{"compound": "orthorhombic ordered Hg0.2Zn0.8Te", "space_group": "Imm2", "method": "SG4", "formation energy from the elements [eV atom⁻¹]": -0.30}